Computed values

Task: estimate the PBE result for Ca₂FeSbO₆ in P2₁/m, #11 (at 4.5 GPa) (remark: not the ground state).
Answer: maximum distance from Fe to its first-shell neighbors 2.109 angstrom and volume change -3.209 %

Task: estimate the r2SCAN result for FeZn₁₃ in C2/m, #12 (+0.5% (001) biaxial strain).
Answer: maximum distance from Fe to its first-shell neighbors 2.563 angstrom

Q: What does PBE give for Fe3PtPdNi in Amm2 (+0.8% uniaxial strain along [100])?
A: The maximum distance from Fe to its first-shell neighbors is 2.832 angstrom and the average lateral strain is -0.212 %.

Q: What does PBE give for FeCo₂Ni in Cmmm, #65 (-1% (001) biaxial strain)?
A: The maximum distance from Fe to its first-shell neighbors is 2.510 angstrom and the out-of-plane strain ε_⊥ for the (001) orientation is 0.878 %.

Task: estimate the PBE result for MnFePt₂ in Pmmm, #47 (+1.6% uniaxial deformation along [010]).
Answer: maximum distance from Fe to its first-shell neighbors 2.760 angstrom and average lateral strain -0.584 %

Task: estimate the PBEsol result for Sr3Fe2O5 in Immm (+1% biaxial strain in the (001) plane).
Answer: maximum distance from Fe to its first-shell neighbors 1.912 angstrom and out-of-plane strain ε_⊥ for the (001) orientation -0.546 %

Q: What does PBE give for Fe₃P₂O₁₀ in C2/m, #12 (-1% uniaxial deformation along [100])?
A: The maximum distance from Fe to its first-shell neighbors is 2.090 angstrom and the average lateral strain is 0.204 %.

Q: What does PBE give for Fe3Ni4Hg in Pmmm (-0.8% biaxial strain in the (001) plane)?
A: The maximum distance from Fe to its first-shell neighbors is 2.751 angstrom and the out-of-plane strain ε_⊥ for the (001) orientation is 1.102 %.

Q: What does PBEsol give for Fe3Co5 in Amm2 (-1.2% biaxial strain in the (001) plane)?
A: The maximum distance from Fe to its first-shell neighbors is 2.516 angstrom and the out-of-plane strain ε_⊥ for the (001) orientation is 1.427 %.

Q: What does PBE give for FeCoB in Ima2 (-2% biaxial strain in the (001) plane)?
A: The maximum distance from Fe to its first-shell neighbors is 2.711 angstrom and the out-of-plane strain ε_⊥ for the (001) orientation is 1.684 %.

Q: What does PBEsol give for MoFeNi₂P₂ in Amm2, #38 (-1% (001) biaxial strain)?
A: The maximum distance from Fe to its first-shell neighbors is 2.713 angstrom and the out-of-plane strain ε_⊥ for the (001) orientation is 1.007 %.

Q: What does PBEsol give for MnFe2Co4Ni5 in Pmmm (+2.4% uniaxial strain along [001])?
A: The maximum distance from Fe to its first-shell neighbors is 2.482 angstrom and the average lateral strain is -0.801 %.

Task: estimate the PBEsol result for Pt3Fe in Cmmm (+3% biaxial strain in the (001) plane).
Answer: maximum distance from Fe to its first-shell neighbors 2.798 angstrom and out-of-plane strain ε_⊥ for the (001) orientation -2.027 %

Q: What does PBEsol give for FePt₂Ni in Cmmm, #65?
A: The maximum distance from Fe to its first-shell neighbors is 2.701 angstrom.

Task: estimate the PBEsol result for Fe₇Co in Immm, #71 (+1% (001) biaxial strain).
Answer: maximum distance from Fe to its first-shell neighbors 2.444 angstrom and out-of-plane strain ε_⊥ for the (001) orientation -0.767 %

Q: What does PBE give for FeNiB₂ in Amm2, #38 (+1.2% (001) biaxial strain)?
A: The maximum distance from Fe to its first-shell neighbors is 2.179 angstrom and the out-of-plane strain ε_⊥ for the (001) orientation is -0.862 %.